Task: estimate the HSE06+D3 result for Zn4InPTe4 (space group R3m).
Answer: formation energy -0.47 eV per atom

Task: estimate the r2SCAN meta-GGA result for Sc2GaAl5 (space group P4/mmm).
Answer: formation energy -0.49 eV per atom

Q: What does r2SCAN meta-GGA give for Zr3TiN4 (space group R-3m)?
A: The formation energy is -1.90 eV per atom.

Q: What does r2SCAN meta-GGA give for BaMnF6 (space group R-3m)?
A: The formation energy is -3.37 eV per atom.